Q: What does HSE06 on r2SCAN geometries give for an O vacancy (charge +1; the missing O was bonded to 2 In and 1 Zn; nearest metals In at 1.9 Å, In at 2.2 Å, Zn at 2.5 Å, Ga at 3.4 Å and Ga at 3.6 Å) in non-crystalline InGaZnO$_{4}$ (remark: not checked against measurements; a learned potential made the glass; this form is never the stable one in HSE06)?
A: The second-moment width √M$_{2}$ of the full In, Ga and H ESR hyperfine envelope is 397.2 mT, the standard deviation of the complete electron paramagnetic resonance line shape from hyperfine coupling to all indium, gallium and hydrogen nuclei but the single largest contributor is 104.8 mT and the spin PR (fraction of the ~170-atom supercell) is 0.034.

Q: What does r2SCAN+rVV10 give for β-Si3N4(0001) with 6.0 Si-H and 6.0 NH per nm² (1.50 nm² cell)?
A: The highest occupied state of the slab referenced to the vacuum level is -5.17 eV and the conduction band minimum of the slab relative to vacuum is -0.59 eV.

Task: estimate the HSE06 result for NiAs-type BiPt (remark: not checked against measurements).
Answer: product of bulk resistivity and electron mean free path for current along a, with constant mean free path 8.86 ×10⁻¹⁶ Ω m², c-axis ρ₀λ figure of merit in the constant-mean-free-path approximation 12.7 ×10⁻¹⁶ Ω m² and directionally averaged resistivity–mean free path product, constant-λ approximation 9.86 ×10⁻¹⁶ Ω m²

Task: estimate the LC-ωPBE-D3(BJ)/SMD//B3LYP-D4 result for the aqueous cleavage of the Si-N bond of Si(NH2)2-NH in the ring Si(NH2)2NH(SiH2NH) (a cluster model of silicon nitride) by HF2⁻ (3 further explicit waters, etchant at 1 mol/L, associative path) (remark: this method missed its lab check).
Answer: free energy of the pre-reaction complex with respect to the isolated reactants at 25 °C 28.4 kJ mol⁻¹, ΔG of TS1 for Si-F bond formation at 25 °C with respect to the separate reactants 39.2 kJ mol⁻¹, free energy of intermediate 1 (adduct) at 25 °C with respect to the separated reactants -23.5 kJ mol⁻¹, ΔG(separated reactants → adduct Int2) at 25 °C -40.2 kJ mol⁻¹ and free energy of the product complex with respect to the isolated reactants at 25 °C -110.9 kJ mol⁻¹

Task: estimate the GGA-PBEsol result for HfO$_{2}$ (Pca2₁) doped with Si at 6.25% of the cation sublattice ((111)-oriented film at 0% epitaxial strain, biaxial, one Hf$_{30}$Si$_{2}$O$_{64}$ special quasirandom structure, uniform switching through the Pbcm phase, oxygen ions passing through the cation planes) (remark: the same calculation in r2SCAN+rVV10 missed its lab check; real films switch at far lower fields).
Answer: intrinsic switching field from the maximum slope of the energy path, forward 20.3 MV/cm and intrinsic E$_{c}$ from the steepest slope of the path (backward) 21.0 MV/cm

Q: What does HSE06 give for a nearest-neighbor Zr$_{\mathrm{Hf}}$–V$_{\mathrm{O}}$ pair in monoclinic HfO$_{2}$ (P2$_{1}$/c, no. 14) (O site in a shell of 3 Hf, mean radius 2.08 Å, charge states +1 and 0 with net moments of 1 μB and 0 μB respectively, the 0 state being metastable)?
A: The ΔQ (+1/0) is 3.12 amu^½ Å and the largest atomic displacement between the +1 and 0 charge states is 0.17 Å.

Task: estimate the RPBE-D3//r2SCAN+rVV10 result for Ga(NMe2)3 adsorbed on hydroxylated wurtzite ZnO(0001), with 5.6 bridging OH per nm² (0.92 intact molecules per nm²) (remark: not checked against measurements; the slab has an unscreened polarization field; counts from the monomer, though the vapour can be largely dimers; a bond of the surface opens).
Answer: E$_{ads}$ (negative for stable adsorption) -3.53 eV

Q: What does transition-state theory on optB88-vdW//r2SCAN+rVV10 give for the reaction [C2H3O2]* + TiCl4 → Cl* + [C2H3O2]TiCl3* at a full inhibitor layer of acetic acid (bound by AcOH → C2H3O2* + ½ H2; 7.6 per nm²), less one molecule per cell, on bare Ru(0001) (1.57 nm² cell, gas at 10 Pa) (remark: not checked against measurements; from a constrained structure, not a true saddle; with estimated vibrations)?
A: The Arrhenius activation energy of the reaction from the adsorbed state at 250 °C is 0.47 eV, the log10 of the forward rate constant from the adsorbed state (s⁻¹) at 250 °C is 8.2, the log10 of the back-reaction rate constant in s⁻¹ at 250 °C is 1.2 and the log10 of the forward rate per site in s⁻¹ at 250 °C, ignoring the reverse reaction is 2.2.

Task: estimate the transition-state theory on rev-vdW-DF2//r2SCAN+rVV10 result for the reaction Ru(EtCp)2 → C14H17Ru* + H* (by C-H scission; Ru(EtCp)2 = bis(ethylcyclopentadienyl)ruthenium) at a full inhibitor layer of bis(dimethylamino)dimethylsilane (bound by SiMe2(NMe2)2 → SiC6H17N2* + ½ H2; 0.7 per nm²) on bare Co(0001) (1.47 nm² cell, gas at 10 Pa) (remark: not checked against measurements; no path to this product was searched; the inhibitors move aside, over an unknown barrier; with estimated vibrations).
Answer: log10 of the site-normalized net reaction rate in s⁻¹ at 150 °C, with competing channels neglected 4.2, log10 of the site-normalized net reaction rate in s⁻¹ at 250 °C, with competing channels neglected 4.1 and log10 of the site-normalized net reaction rate in s⁻¹ at 350 °C, with competing channels neglected 3.8

Task: estimate the scalar-relativistic PBE0 result for the Zn + Sn system (two neutral atoms in free space) (lowest-energy electronic solution found, vs. two non-interacting atoms) (remark: not checked against measurements).
Answer: interatomic potential at 0.3 Å 9239.6 eV, interatomic potential at 0.35 Å 6194.5 eV, interatomic potential at 0.4 Å 4346.4 eV, interatomic potential at 0.45 Å 3108.4 eV, interatomic potential at 0.5 Å 2210.4 eV and interatomic potential at 0.6 Å 1188.7 eV

Task: estimate the r2SCAN+rVV10 result for the reaction PH2* + H* → PH* + H2(g) (elimination from an adsorbed fragment; the group's H leaves with the other site's H) at two neighbouring rebonded atoms at a step's foot (Si-PH2 and Si-H) on otherwise H-saturated Si(001)(2×1) containing rebonded SB steps (in-plane supercell area 4.73 nm²) (remark: not checked against measurements).
Answer: overall reaction energy to separated products, best site found 1.46 eV

Task: estimate the PBE0-D3(BJ)//ωB97X-D3(BJ) result for the gas-phase dissociative ionization e⁻ + LaCl3(NHMe2) → LaCl3 + HNMe2⁺ + 2 e⁻ (remark: not checked against measurements).
Answer: thermodynamic energy threshold E$_{thr}$ at 0 K 9.46 eV